| Compound | Symmetry | Case | Functional | Remark | Result |
|---|---|---|---|---|---|
| ferroelectric orthorhombic hafnium(IV) oxide | - | O_{i} defect, overall spin moment 1 μB when the defect charge is +1, 0 μB when it is 0 | HSE | one charge is never the lowest (negative U); such values missed their lab check | relaxation energy (charge +1, from the geometry of charge 0) 1.06 eV; Huang Rhys factor (charge +1, from the geometry of charge 0) 31; effective phonon energy (charge +1, along the +1/0 configuration coordinate) 28 meV; relaxation energy (charge 0, from the geometry of charge +1) 1.35 eV; Huang Rhys factor (charge 0, from the geometry of charge +1) 39; effective phonon energy (charge 0, along the +1/0 configuration coordinate) 30 meV |
| α-Al2O3 | R-3c | Sn on Al's site, net spin 0 μB at charge +1 and 1 μB at charge 0 | r²SCAN | one charge is never the lowest (negative U); such values missed their lab check | relaxation energy (charge +1, from the geometry of charge 0) 1.75 eV; Huang Rhys factor (charge +1, from the geometry of charge 0) 35; effective phonon energy (charge +1, along the +1/0 configuration coordinate) 43 meV; relaxation energy (charge 0, from the geometry of charge +1) 1.71 eV; Huang Rhys factor (charge 0, from the geometry of charge +1) 34; effective phonon energy (charge 0, along the +1/0 configuration coordinate) 43 meV |
| 4H-carborundum | P63mc, hexagonal | F_{i}-Al_{Si} pair, h configuration on the Si sublattice, M(q = 0) = 0 μ_B, M(q = -1) = 1 μ_B, with the q = 0 state metastable | HISS | one charge is never the lowest (negative U); from an extrapolated curve; such values missed their lab check | relaxation energy (charge -1, from the geometry of charge 0) 4.88 eV |
| c-diindium trioxide | - | H_{i}-N_{O} pair, spin-polarized, total moment 1 μB at charge state +3 and 0 μB at charge state +2, not the lowest-energy structure but a metastable one at charge state +2 | HSE | it has rearranged away from the named sites; one charge is never the lowest (negative U); a lower electronic state was found; the pair isn't bound at some charges; such values missed their lab check | relaxation energy (charge +3, from the geometry of charge +2) 1.24 eV; Huang Rhys factor (charge +3, from the geometry of charge +2) 41; effective phonon energy (charge +3, along the +3/+2 configuration coordinate) 27 meV; relaxation energy (charge +2, from the geometry of charge +3) 1.47 eV; Huang Rhys factor (charge +2, from the geometry of charge +3) 43; effective phonon energy (charge +2, along the +3/+2 configuration coordinate) 31 meV |
| monoclinic zirconium(IV) oxide | P21/c, monoclinic | Ir_{Zr} defect, overall spin moment 1 μB when the defect charge is -2, 0 μB when it is -3 | r²SCAN | one charge is never the lowest (negative U); such values missed their lab check | relaxation energy (charge -2, from the geometry of charge -3) 0.77 eV; Huang Rhys factor (charge -2, from the geometry of charge -3) 18; effective phonon energy (charge -2, along the -2/-3 configuration coordinate) 33 meV; relaxation energy (charge -3, from the geometry of charge -2) 0.75 eV; Huang Rhys factor (charge -3, from the geometry of charge -2) 17; effective phonon energy (charge -3, along the -2/-3 configuration coordinate) 35 meV |
| diamond cubic Si | Fd-3m | Au on Si's site next to interstitial Li, net spin 3 μB at charge +1 and 2 μB at charge 0 | HISS | the spin is unsure; such values missed their lab check | relaxation energy (charge +1, from the geometry of charge 0) 0.11 eV; Huang Rhys factor (charge +1, from the geometry of charge 0) 4.2; effective phonon energy (charge +1, along the +1/0 configuration coordinate) 26 meV; relaxation energy (charge 0, from the geometry of charge +1) 0.12 eV; Huang Rhys factor (charge 0, from the geometry of charge +1) 4.2; effective phonon energy (charge 0, along the +1/0 configuration coordinate) 27 meV |
| cubic Y2O3 | Ia-3 | Co on Y's site, on the Y site with 6 O neighbours at a mean 2.28 Å, net spin 5 μB at charge +3 and 6 μB at charge +2 | r²SCAN | the same atoms are lower as another defect; may be a broken-symmetry spin state; the spin is unsure; one charge would lose its carrier to a band; from an extrapolated curve; such values missed their lab check | relaxation energy (charge +3, from the geometry of charge +2) 0.70 eV; Huang Rhys factor (charge +3, from the geometry of charge +2) 20 |
| beta-Ga2O3 | C2/m | vacancy of Ga next to interstitial H, on the Ga site with 4 O neighbours at a mean 1.84 Å, net spin 2 μB at charge +2 and 1 μB at charge +1 | DD-r²SCAN | the same atoms are lower as another defect; such values missed their lab check | relaxation energy (charge +2, from the geometry of charge +1) 1.61 eV; relaxation energy (charge +1, from the geometry of charge +2) 2.73 eV |